Pd [Fm-3m], fully relaxed (111)[11-2] shear deformation | DFT (r2SCAN) (remark: a lower, probably false magnetic state was set aside) | separation of the neighboring palladium atoms pulled apart most when sheared to 0% strain: 2.765 Å | separation of the neighboring palladium atoms pulled apart most when sheared to 1.4% strain: 2.781 Å | separation of the neighboring palladium atoms pulled apart most when sheared to 3.5% strain: 2.806 Å | separation of the neighboring palladium atoms pulled apart most when sheared to 5.2% strain: 2.827 Å | separation of the neighboring palladium atoms pulled apart most when sheared to 7% strain: 2.848 Å | separation of the neighboring palladium atoms pulled apart most when sheared to 10.5% strain: 2.889 Å